Ni2AgAl3 (11-20) (space group P3m1), 8.3-Å-thick slab; LDA; electron work function 4.40 eV
MnFe3CoPd2Ni (space group C2/m); PBEsol; v_L (polycrystal) 5.328 km/s; shear sound speed (polycrystalline) 2.815 km/s; Debye temperature Θ_D from the average sound velocity 407.0 K
In2SiS3 (space group P-1), two-dimensional structure, 1-layer; LDA; E_vac − E_VBM 5.15 eV
Mg3In2Sn3 (space group P-1), substitutional bismuth impurity at the tin site (next to 4 In, 6 Mg and 2 Sn), 1 out of 12; AM05 (remark: doubtful: it includes the strain energy of another functional's geometry); ΔE_sub 0.10 eV
HfZr2Ti5N4 (space group Pmm2); r2SCAN+SOC; density of states within about 0.4 eV of the Fermi energy 0.484 states/eV per atom
ZrVSnSe6 (space group Cm), sheet, 1 layer; rVV10; cleavage energy E_cl 0.41 J/m^2
InSbO3 (space group R3m), substitutional lead impurity at the antimony site, 1 out of 7; MACE-MPA-0 (machine-learned potential); ΔE_sub 0.87 eV
MnFeCoNi (space group I-4m2); HSEsol; net magnetization 2.26 μB/atom [experimental value: MnFeCoNi (fcc, Fm-3m): saturation moment per atom 0.19 μB (as-cast, not at 0 K)]
V3GaC2 (space group P63/mmc), neutral vanadium vacancy (6-fold site), calculated in a cell of 48 atoms; r²SCAN; mean outward displacement of first-shell atoms from the defect site 0.017 Å; maximum displacement of a host atom from its unrelaxed position 0.061 Å
TaAu4 (space group I4/mmm), (110) surface, 6.2 Å film; HSE12s; density of states within about 0.2 eV of the Fermi energy 0.411 states/eV per atom
ordered AlP0.8As0.2 (010) (space group Cm), 5.8-Å-thick slab; r2SCAN+D4 (remark: doubtful: it includes the strain energy of another functional's geometry); specific surface energy 1.16 J/m^2
CuAlSe2 (space group R3m), (11-20) surface, 9.9 Å film; LDA; calculated smallest direct gap 0.635 eV [experimental value: bulk CuAlSe2 (chalcopyrite, I-42d): band gap 2.71 eV]
Ga2AlNAs2 (010) (space group Cm), 5.6-Å-thick slab; HSE06; E_vac − E_VBM 5.63 eV
B8 aluminum monophosphide; AM05; density of states within about 0.4 eV of the Fermi energy 0.191 states/eV per atom
NbSn2 (100) (space group I4/mmm), 5.4-Å-thick slab; r2SCAN+SOC; electron work function 4.45 eV
CaSi2 (space group I41/amd), Cd substituting for Ca, 1 in 18; r2SCAN+D3(BJ)-ATM; ΔE_sub 3.30 eV